Computed values

rev-vdW-DF2 predicts that Hf on Mo's site in free-standing monolayer 2H-MoTe2 (remark: a lower bound, as the guest's own compounds aren't counted; not checked against measurements) has a neutral defect formation energy under Mo-rich conditions, with μ_Hf referenced to hcp Hf of -0.52 eV and a neutral defect formation energy under Te-rich conditions, with μ_Hf referenced to hcp Hf of -1.05 eV. HSE06 predicts that 1T-SnSe$_{2}$ (monolayer, free-standing), defect: H adatom (remark: depends on the cell's size; not checked against measurements) has a defect formation energy in the neutral charge state, with the chemical potential set by H$_{2}$ gas of 0.77 eV. rev-vdW-DF2 gives Ru on W's site in free-standing monolayer 2H-WSe2 (remark: a lower bound, as the guest's own compounds aren't counted; not checked against measurements) a neutral defect formation energy under W-rich conditions, with μ_Ru referenced to hcp Ru of 1.98 eV and a neutral defect formation energy under Se-rich conditions, with μ_Ru referenced to hcp Ru of 0.50 eV. r²SCAN+rVV10 predicts that Al_Sn point defect in suspended monolayer 1T-SnS$_{2}$ (remark: not checked against measurements) has a formation energy when neutral (from fcc Al and α-Sn) of -0.17 eV. HSE06 gives substitutional Al on the Ga site in freestanding GaS monolayer (remark: a lower bound, as the guest's own compounds aren't counted; not checked against measurements) a formation energy of the neutral defect, Ga-rich, relative to face-centred cubic Al of -0.55 eV and a formation energy of the neutral defect, S-rich, relative to face-centred cubic Al of -2.10 eV. r²SCAN+rVV10 gives free-standing 2H-WS$_{2}$ monolayer with an N interstitial inside the layer (remark: the same atoms are lower as another defect; not checked against measurements) a defect formation energy in the neutral charge state, with the chemical potential set by N$_{2}$ gas of 3.73 eV. HSE06 gives O replacing one Se atom in isolated 1L puckered GeSe (remark: a lower bound, as the guest's own compounds aren't counted; not checked against measurements) a defect formation energy in the neutral charge state, Ge-rich limit, O$_{2}$ gas as the O reservoir of -1.55 eV and a defect formation energy in the neutral charge state, Se-rich limit, O$_{2}$ gas as the O reservoir of -1.19 eV. rev-vdW-DF2 predicts that In replacing one Ge atom in isolated 1L puckered GeS (remark: not checked against measurements) has a formation energy when neutral (from solid In and diamond-structure Ge) of 0.31 eV. HSE06 predicts that vanadium on Mo's site in free-standing monolayer 2H-MoS$_{2}$ (remark: a hybrid suits the metal reservoir poorly; not checked against measurements) has an E$_{form}$ (neutral) relative to body-centered cubic V and Mo of 0.28 eV. r²SCAN+rVV10 gives Ga on B's site in free-standing monolayer h-BN (remark: depends on the cell's size; a lower bound, as the guest's own compounds aren't counted; not checked against measurements) an uncharged-defect formation energy (B-rich, μ_Ga from solid Ga) of 4.28 eV and an uncharged-defect formation energy (N-rich, μ_Ga from solid Ga) of 1.59 eV. rev-vdW-DF2 gives 1T-ZrS$_{2}$ (monolayer, free-standing), defect: Au adatom (remark: depends on the cell's size; not checked against measurements) a formation energy of the neutral defect relative to bulk fcc Au of 1.75 eV. r²SCAN+rVV10 predicts that Bi_Se point defect in suspended monolayer 1T-PtSe$_{2}$ (remark: a lower bound, as the guest's own compounds aren't counted; not checked against measurements) has an uncharged-defect formation energy (Pt-rich, μ_Bi from solid Bi) of 0.67 eV and an uncharged-defect formation energy (Se-rich, μ_Bi from solid Bi) of 1.20 eV. r²SCAN+rVV10 gives interstitial Ga inside the layer in free-standing monolayer GaSe (remark: the same atoms are lower as another defect; not checked against measurements) an E$_{form}$ of the neutral state, Ga-rich limit (μ_Ga = bulk Ga) of 2.82 eV, a zero-charge formation energy in Ga-rich growth conditions of 2.82 eV and a zero-charge formation energy in Se-rich growth conditions of 4.08 eV. HSE06 gives free-standing 2H-MoSe$_{2}$ monolayer with an Fe interstitial inside the layer (remark: the same atoms are lower as another defect; a hybrid suits the metal reservoir poorly; not checked against measurements) a formation enthalpy of the neutral defect with respect to bcc Fe of 3.52 eV. HSE06 gives Sb_S point defect in suspended monolayer 1T-HfS$_{2}$ (remark: a lower bound, as the guest's own compounds aren't counted; not checked against measurements) an uncharged-defect formation energy (Hf-rich, μ_Sb from solid Sb) of 0.90 eV and an uncharged-defect formation energy (S-rich, μ_Sb from solid Sb) of 3.56 eV. HSE06 predicts that free-standing Janus WSSe ML (2H) containing Cl at one S site (remark: not checked against measurements) has a neutral formation energy from Cl$_{2}$ gas and α-S of 1.79 eV. HSE06 predicts that free-standing single layer of WSi$_{2}$N$_{4}$ with one Si atom missing (remark: depends on the cell's size; not checked against measurements) has a formation energy when neutral (from diamond-structure Si) of 10.20 eV. rev-vdW-DF2 gives Co_Pt point defect in suspended monolayer 1T-PtS$_{2}$ (remark: not checked against measurements) a formation energy when neutral (from hcp Co and fcc Pt) of 0.71 eV. HSE06 gives O substitutional at the Te site of freestanding single-layer 2H-WTe$_{2}$ (remark: a lower bound, as the guest's own compounds aren't counted; not checked against measurements) a defect formation energy in the neutral charge state, W-rich limit, O$_{2}$ gas as the O reservoir of -1.87 eV and a defect formation energy in the neutral charge state, Te-rich limit, O$_{2}$ gas as the O reservoir of -1.67 eV. r²SCAN+rVV10 predicts that an adatom of As on free-standing monolayer arsenene (buckled honeycomb) (remark: depends on the cell's size; not checked against measurements) has an E$_{form}$ of the neutral state, As-rich limit (μ_As = bulk As) of 1.60 eV and a formation energy when neutral (with As from the monolayer itself) of 1.51 eV. HSE06 gives Rh_Pd substitutional impurity in unsupported 2D penta-PdSe$_{2}$ (remark: a hybrid suits the metal reservoir poorly; not checked against measurements) a formation energy when neutral (from fcc Rh and fcc Pd) of 0.53 eV. HSE06 predicts that 1T-HfSe$_{2}$ (monolayer, free-standing), defect: Se adatom (remark: depends on the cell's size; not checked against measurements) has an E$_{form}$ of the neutral state, Se-rich limit (μ_Se = bulk Se) of 0.91 eV, a zero-charge formation energy in Hf-rich growth conditions of 3.24 eV and a zero-charge formation energy in Se-rich growth conditions of 0.91 eV. r²SCAN+rVV10 predicts that Ge replacing one Sn atom in isolated 1L puckered SnS (remark: not checked against measurements) has a formation energy when neutral (from diamond-structure Ge and α-Sn) of 0.49 eV. rev-vdW-DF2 predicts that N on an outer site of S in free-standing monolayer TiS3 (remark: a carrier spreads over the cell; not checked against measurements) has a neutral formation energy from N$_{2}$ gas and α-S of 1.59 eV.